Simulation summary

We ran r²SCAN+U on Rb2InWF6 [Fm-3m] and found that its ΔEf is -2.57 eV/atom. When CuAmOSe [P4/nmm] is calculated with r2SCAN meta-GGA, the ΔEf is -1.86 eV/atom. We ran r2SCAN meta-GGA on Sc6Mg5Sb [Cmmm] and found that its ΔEf is -0.21 eV/atom. When K6Ti2OS6 [P21/c] is calculated with r²SCAN+rVV10, the ΔEf is -1.75 eV/atom.